Calculated properties

DFT (r2SCAN) gives Rb4Au4Se2TeS (space group Imm2) (at 6 GPa) a calculated band gap E_g of 2.02 eV. DFT (PBEsol) predicts that BaCdS2O8 (space group R-3) (remark: doubtful) has a hole eff. mass (directional harmonic avg.) of 3.454 m₀. DFT-LDA gives In5PBi2Sb2 (space group R3m) a lowest optical-branch frequency at the BZ center (negative for an imaginary mode) of 20.53 cm⁻¹. PET-OMat-S (machine-learned potential) gives Li3PSSe3 (space group Cm) (remark: without LO-TO splitting) an ω_max(Γ) of 490 cm⁻¹. PET-MAD-S 1.6 (machine-learned potential) predicts that Ba2Zn2Al (space group Immm) (same cell size and shape as Sr2Zn2Al) has a lowest optical-branch frequency at the BZ center (negative for an imaginary mode) of 60.63 cm⁻¹. DFT (r2SCAN) predicts that Sc2YAl3N6 (space group P3m1) has an E_f of -1.61 eV/atom. SevenNet-0 (machine-learned potential) predicts that WIrCuAl3 (space group P2/m) (remark: doubtful: it relaxed to a cell whose proportions differ from the given one's by over 8%) has a shear modulus (VRH average) of 45.12 GPa, an aggregate Young's modulus Y (VRH) of 121.5 GPa, a ν (Hill average) of 0.346, a polycrystalline longitudinal sound velocity of 4.781 km s⁻¹, an isotropic aggregate V_S of 2.320 km s⁻¹ and a θ_D from elastic constants of 300.8 K. DFT (PBEsol) gives HfV2Rh9 (space group P-3m1) a lowest optical-branch frequency at the BZ center (negative for an imaginary mode) of 95.00 cm⁻¹. optB88-vdW gives K2NaLiTeSe (space group I212121) an E_f of -1.17 eV/atom. PET-MAD-S 1.6+D3(BJ) (machine-learned potential) predicts that Hf3ZrS8 (space group Pm) has an E_f of -1.90 eV/atom. DFT (r2SCAN) gives BaFeSeO6 (space group P312) (remark: doubtful) an electron effective mass of 5.00 m₀. HSE03 predicts that RuCuGaAl (space group F-43m) has a calculated band gap E_g of 0.00 eV. PBEsol+DMFT predicts that CoIrSi4 (space group R-3m) has a long-time d-shell moment in the paramagnet (maximum over sites) of 0.053 Bohr magnetons, a maximum short-time (τ = 0) d-shell moment of 1.281 Bohr magnetons and a m*/m_band of 1.044. hybrid DFT (HSE06) predicts that RbInAsH (space group P3m1) has a calculated E_g^dir of 1.437 eV. SCAN predicts that NbRuSi (space group P-6m2) has an electronic DOS in a window of about ±0.2 eV centered on the Fermi energy of 0.473 states/eV per atom and a ⟨v_F⟩ of 5.817 10⁵ m/s. hybrid DFT (HSE06) gives LaAuF6 (space group Fm-3m) (remark: doubtful: the result may have an error that comes from the set-up or the analysis) a lowest optical-branch frequency at the BZ center (negative for an imaginary mode) of -2246 cm⁻¹.